When a (10-10)-cut slab of PtCo4Fe (about 10 Å thick, with Mn for the outermost Co) is calculated with GGA-PBEsol, the theoretical band gap Eg is 0.00 eV.

We ran GGA-PBEsol on the (110) surface of Y3Zn2Ga in P4/mmm (9.9 Å film) and found that its E_vac − EF is 3.62 eV.

When InNiCoHf in F-43m is calculated with GGA-PBEsol, the mean atomic volume is 14.7 A^3/atom.

We ran MACE-MPA-0 (machine-learned potential) on In3Y6O2 in I4/mmm (remark: without LO-TO splitting) and found that its top zone-centre optical mode is 299 cm⁻¹.

We ran r²SCAN on a (110)-oriented Ge4C surface in C2/m (7.2 Å film) and found that its theoretical band gap Eg is 0.00 eV.

We ran r²SCAN on a (001)-oriented Ti2Te3 surface in C2/m (17.3 Å film) and found that its mean NN distance is 2.727 Å, its film thickness (nucleus to nucleus) is 15.70 Å and its shortest nearest-neighbor distance is 2.630 Å.

When Ga_{Ti}× (14-fold site) in GaTi4C2 in Cmcm (42-atom cell) is calculated with r²SCAN, the D(E) averaged from about 0.4 eV below to about 0.4 eV above EF is 0.485 states/eV per atom.

When a (101)-oriented In5Y4Sr surface in P4/mmm (11.1 Å film) is calculated with HSE06 (remark: doubtful: it includes the strain energy of another functional's geometry), the γ_surf is 1.05 J/m2.

When V_{Te}× (site 2 of 5) in Bi2Sb4Se4Te5 in P1 (30-atom cell, from the pure elements) is calculated with SevenNet-l3i5+D3(BJ) (machine-learned potential), the defect formation energy is 1.59 eV.

We ran GGA-PBEsol on Al3Co4Fe in P4/mmm and found that its cell parameter a is 2.826 Å, its unit-cell parameter c is 11.25 Å, its ρ is 6.885 g/cm³, its mean NN distance is 2.434 Å and its shortest nearest-neighbor distance is 2.410 Å.

We ran r2SCAN+SOC on the (10-10) surface of Sc8Te in P-62m (14.5 Å film) (remark: doubtful: it includes the strain energy of another functional's geometry) and found that its γ_surf is 1.40 J/m2.

We ran DD-r2SCANH on Mo_{Mg} in chalcopyrite MgGeAs2 (1 in 8) and found that its theoretical highest occupied to lowest unoccupied eigenvalue gap is 0.826 eV.